Calculated properties

Crystal & Space group & Method & Result \\
\hline
Ti4Au2CN & P-3m1 & DFT (r2SCAN) & atomic volume 14 Å³ per atom \\
HfCo2Ir & P4/mmm & DFT (r2SCAN) & unsigned quadrupole coupling constant (QCC) of Co 37.8 MHz; highest nuclear quadrupole resonance frequency of cobalt 8.11 MHz \\
strontium hafnate & R$\bar{3}$c & r2SCAN shifted to the HSE06 gap & long-wavelength limit of the optical refractive index n$_{∞}$ 1.95; high-frequency relative permittivity 3.81; refractive index n (λ = 589 nm) 1.98; static electronic birefringence 0.023; double refraction for 589 nm light 0.024; Abbe number 45 \\
fairfieldite (Ca$_{2}$Mn(PO$_{4}$)$_{2}$·2H$_{2}$O) & - & r2SCAN+U & electron density-of-states effective mass 0.50 m_e; effective conduction band density of states (300 K) 8.8e+18 per cm³; E(next same-spin CB) − E(lowest CB) 0.42 eV; hole DOS mass m$_{dh}$ 21 m_e; effective valence band density of states (300 K) 2.4e+21 per cm³; valence-band separation E$_{v1}$ − E$_{v2}$ within the VBM spin channel 0.28 eV \\
RhMnLi$_{3}$O$_{6}$ & C2 & r2SCAN+U & electron density-of-states effective mass 8.6 m_e; effective conduction band density of states (300 K) 6.4e+20 per cm³; E(next same-spin CB) − E(lowest CB) 0.08 eV; separation between E$_{c}$↑ and E$_{c}$↓ 2.34 eV; effective hole mass 3.8 m_e; hole DOS mass m$_{dh}$ 6.1 m_e \\
BaGeO2S & Cmcm & DFT (r2SCAN) & unsigned quadrupole coupling constant (QCC) of Ge 17.7 MHz; highest nuclear quadrupole resonance frequency of germanium 2.88 MHz; principal EFG component V$_{zz}$ at the O site -7.56 ×10²¹ V/m²; asymmetry parameter of the electric field gradient at O 0.83; unsigned quadrupole coupling constant (QCC) of O 4.68 MHz; highest nuclear quadrupole resonance frequency of oxygen 1.27 MHz \\
Na$_{2}$B$_{2}$S$_{5}$ & Pnma & DFT (r2SCAN) & single-crystal elastic constant C11 33.5 GPa; single-crystal elastic constant C12 4.8 GPa; single-crystal elastic constant C13 16.7 GPa; single-crystal elastic constant C22 26.4 GPa; single-crystal elastic constant C23 6.6 GPa; single-crystal elastic constant C33 37.0 GPa \\
In$_{3}$ZnBa & I4mm & DFT (r2SCAN) & 5p orbital population per Ba atom (occupied states) 6.0; centroid of the occupied Ba 5p PDOS (E$_{F}$ = 0) -13.86 eV; 3d orbital population per Zn atom (occupied states) 10; centroid of the occupied Zn 3d PDOS (E$_{F}$ = 0) -7.48 eV; 5s orbital population per In atom (occupied states) 1.3; centroid of the occupied In 5s PDOS (E$_{F}$ = 0) -5.37 eV \\